Computed values

compound & space group & method & electric field gradient V$_{zz}$ at Rb [×10²¹ V/m²] & electric field gradient asymmetry η at the rubidium nucleus & Rb NQCC (absolute value) [MHz] & highest Rb NQR frequency [MHz] & electric field gradient V$_{zz}$ at Lu [×10²¹ V/m²] & electric field gradient asymmetry η at the lutetium nucleus \\
\hline
RbLuMnSe$_{3}$ (rubidium lutetium manganese selenide) & Cmcm & r²SCAN+rVV10 & 2.01 & 0.26 & 6.49 & 3.28 & 8.70 & 0.32 \\